Ge3Sn (P-3m1)
functional: GGA-PBEsol
min. optical phonon freq. at Γ (imag. as negative): 37.48 cm^-1

rhombohedral In3ScO6 (R3)
functional: SevenNet-l3i5 (machine-learned potential)
min. optical phonon freq. at Γ (imag. as negative): 125.9 cm^-1

rhombohedral NbTaLiNaO6 (R3)
functional: MACE-MPA-0+D3(BJ) (machine-learned potential)
min. optical phonon freq. at Γ (imag. as negative): 124.0 cm^-1

orthorhombic ReMo3S8 (Pmm2)
functional: GFN1-xTB (tight binding)
remark: doubtful: it relaxed to a cell whose proportions differ from the given one's by over 8%
min. optical phonon freq. at Γ (imag. as negative): 18.39 cm^-1

monoclinic GaIn2PAs2 (Cm), +2% equibiaxial strain in (001)
functional: GGA-PBEsol
min. optical phonon freq. at Γ (imag. as negative): 58.87 cm^-1

rhombohedral Al2LuLaO6 (R32)
functional: MACE-MPA-0+D3(BJ) (machine-learned potential)
min. optical phonon freq. at Γ (imag. as negative): -107.1 cm^-1

rhombohedral Cd6As3Sb (R-3m)
functional: MACE-MPA-0 (machine-learned potential)
min. optical phonon freq. at Γ (imag. as negative): -57.69 cm^-1

NbTi3Si8 (Pmm2)
functional: PET-OMAD-S (machine-learned potential)
min. optical phonon freq. at Γ (imag. as negative): 105.7 cm^-1

orthorhombic Nb2TiHfO8 (C222)
functional: MACE-MPA-0 (machine-learned potential)
min. optical phonon freq. at Γ (imag. as negative): 59.90 cm^-1

tetragonal PbSrF4 (P4/nmm)
functional: PET-MAD-S 1.6+D3(BJ) (machine-learned potential)
min. optical phonon freq. at Γ (imag. as negative): -36.37 cm^-1

wurtzite aluminium nitride, uniaxially strained by +1% along [0001]
functional: GGA-PBEsol
min. optical phonon freq. at Γ (imag. as negative): 231.9 cm^-1
mean electronic dielectric constant ε_∞: 4.597
static refractive index n(0) averaged over directions: 2.144
signed birefringence (n_ε − n_ω): 0.057
lab value: unstrained AlN (P63mc): electronic permittivity 4.6, refractive index 2.154 (at 589 nm)

trigonal ZnCdSe2 (P3m1)
functional: PET-OMat-S (machine-learned potential)
min. optical phonon freq. at Γ (imag. as negative): 42.47 cm^-1

CuAu-type BiNa, under an applied pressure of 0.5 GPa
functional: r²SCAN
min. optical phonon freq. at Γ (imag. as negative): 110.5 cm^-1

NaCu3HfSe4 (P-43m)
functional: MACE-MPA-0 (machine-learned potential)
min. optical phonon freq. at Γ (imag. as negative): 58.65 cm^-1

ZnGaAl (P4mm)
functional: PET-MAD-S 1.6 (machine-learned potential)
remark: doubtful: it relaxed to a cell whose proportions differ from the given one's by over 8%
min. optical phonon freq. at Γ (imag. as negative): 55.91 cm^-1

tetragonal Ti2NdCsO6 (P4/mmm)
functional: SevenNet-0 (machine-learned potential)
min. optical phonon freq. at Γ (imag. as negative): -250.2 cm^-1

trigonal YScO3 (P3m1)
functional: LDA
min. optical phonon freq. at Γ (imag. as negative): 165.5 cm^-1
mean electronic dielectric constant ε_∞: 4.851
static refractive index n(0) averaged over directions: 2.203
signed birefringence (n_ε − n_ω): -0.066

monoclinic Al3Cu3Ni (Cm)
functional: PET-OMat-S (machine-learned potential)
min. optical phonon freq. at Γ (imag. as negative): 102.6 cm^-1

rhombohedral TlCuC2O6 (R-3)
functional: MACE-MPA-0 (machine-learned potential)
min. optical phonon freq. at Γ (imag. as negative): 95.99 cm^-1

tetragonal copper monoxide (P42/mmc), +4.5% shear deformation between [110] and [001]
functional: r²SCAN
min. optical phonon freq. at Γ (imag. as negative): 177.1 cm^-1

zinc blende cadmium(II) selenide, uniaxially strained by +3% along [001], zero transverse strain
functional: PET-OMat-S (machine-learned potential)
min. optical phonon freq. at Γ (imag. as negative): 145.7 cm^-1

zinc blende cadmium(II) telluride, -2% equibiaxial strain in (001)
functional: Stillinger-Weber (force field)
min. optical phonon freq. at Γ (imag. as negative): 205.0 cm^-1

tetragonal ZrHfSr2O6 (I4/m)
functional: r²SCAN
min. optical phonon freq. at Γ (imag. as negative): -79.26 cm^-1

trigonal indium orthoarsenate (P3121)
functional: SevenNet-0+D3(BJ) (machine-learned potential)
min. optical phonon freq. at Γ (imag. as negative): 18.89 cm^-1

1T-SnSe2 (P-3m1)
functional: rev-vdW-DF2
min. optical phonon freq. at Γ (imag. as negative): 117.7 cm^-1

rhombohedral TaLi2SbO6 (R3), under an applied pressure of 9 GPa
functional: GGA-PBE
min. optical phonon freq. at Γ (imag. as negative): 184.2 cm^-1
mean electronic dielectric constant ε_∞: 4.571
static refractive index n(0) averaged over directions: 2.138
signed birefringence (n_ε − n_ω): 0.048

tetragonal MgCd2Te3 (I-4m2)
functional: GGA-PBEsol
min. optical phonon freq. at Γ (imag. as negative): 34.83 cm^-1

trigonal titanium disulphide (P-3m1)
functional: PBE+D2
min. optical phonon freq. at Γ (imag. as negative): 139.5 cm^-1

tetragonal Al2Mo (P4/mmm), +1.5% equibiaxial strain in (001)
functional: PET-OMat-S (machine-learned potential)
min. optical phonon freq. at Γ (imag. as negative): 164.1 cm^-1

orthorhombic beryllium dichloride (Ibam), lattice fixed to that of BeBr2
functional: r2SCAN+D3(BJ)
min. optical phonon freq. at Γ (imag. as negative): 43.37 cm^-1

orthorhombic Al2Ga2InSb5 (Imm2)
functional: MACE-MPA-0 (machine-learned potential)
min. optical phonon freq. at Γ (imag. as negative): 41.98 cm^-1

B2 ScAl (Pm-3m), +4.5% biaxial strain in the (111) plane, other dimensions held
functional: GGA-PBE
min. optical phonon freq. at Γ (imag. as negative): 224.9 cm^-1